{"formula": "Pr4O4S3", "sg": "Amm2", "xc": "DFT-r2SCAN", "electron effective mass along a [m_e]": 0.19, "electron effective mass me* along the b direction [m_e]": 1.4, "conduction-band effective mass along c [m_e]": 2.8}